First-principles data

Compound & Symmetry & Case & Functional & Remark & Surface energy [J/m2] \\
\hline
α-PbCl2-type MnF2 & - & (010)-oriented surface, film 10.5 angstroms in thickness & DFT-HSE06 & not the ground state; doubtful: the cells may differ in a second way, such as a distortion that only some of them made, so their differences needn't come from the stated change & 0.17 \\
monoclinic IrInO4 (iridium indium oxide) & P2/c, monoclinic & (001)-oriented surface, film 5.3 angstroms in thickness & DFT-r2SCAN & - & 1.32 \\
cubic intermetallic TaMn & Pm-3m, cubic & (110)-oriented surface, film 6.4 angstroms in thickness & optB88-vdW & doubtful: it includes the strain energy of another functional's geometry & 3.19 \\
tetragonal intermetallic Nb2Mo & I4/mmm, tetragonal & (001)-oriented surface, film 9.7 angstroms in thickness & DFT-r2SCAN & - & 2.69 \\
orthorhombic Al2VO5 (aluminum vanadium oxide) & Cmcm, orthorhombic & (001)-oriented surface, film 14.3 angstroms in thickness & DFT-PBEsol & - & 1.01 \\
Sc2NbSi2 & P4/mbm & (101) surface, 13.0 Å film & DFT-HSE06 & doubtful: it includes the strain energy of another functional's geometry & 2.08 \\
orthorhombic intermetallic Ta3Mo & Pmma, orthorhombic & (100)-oriented surface, film 9.2 angstroms in thickness & optPBE-vdW & doubtful: it includes the strain energy of another functional's geometry & 2.56 \\
monoclinic intermetallic TaMo & C2/m, monoclinic & (100)-oriented surface, film 11.9 angstroms in thickness & r2SCAN+SOC & doubtful: it includes the strain energy of another functional's geometry & 3.14 \\
tetragonal AuGeP2 & I-42d, tetragonal & (110)-oriented surface, film 5.9 angstroms in thickness & DFT-PBEsol & - & 0.79 \\
orthorhombic GaB2P3 & Imm2, orthorhombic & (100)-oriented surface, film 10.1 angstroms in thickness & DFT-PBEsol & - & 1.23 \\
monoclinic AgMnO2 (silver manganese oxide) & C2/m, monoclinic & (100)-oriented surface, film 10.7 angstroms in thickness & PET-OMat-S (machine-learned potential) & not the ground state & 0.32 \\
monoclinic PbCd2SeTe2 & Cm, monoclinic & (010)-oriented surface, film 9.0 angstroms in thickness & DFT (LDA) & doubtful: it includes the strain energy of another functional's geometry & 0.31 \\
hexagonal intermetallic ScCuIn & P-62m, hexagonal & (10-10)-oriented surface, film 6.3 angstroms in thickness & vdW-DF2 & doubtful: it includes the strain energy of another functional's geometry & 1.03 \\
Sc5PtIn4 & P4/mmm & (110) surface, 9.2 Å film & DFT-HSE06 & doubtful: it includes the strain energy of another functional's geometry & 1.01 \\
tetragonal intermetallic Zr4NbPd3 & P4/mmm, tetragonal & (110)-oriented surface, film 7.2 angstroms in thickness & DFT-HSE06 & doubtful: it includes the strain energy of another functional's geometry & 1.73 \\
tetragonal intermetallic Ti2Mo2Rh & I4/mmm, tetragonal & (110)-oriented surface, film 6.6 angstroms in thickness & r2SCAN+SOC & doubtful: it includes the strain energy of another functional's geometry & 2.63 \\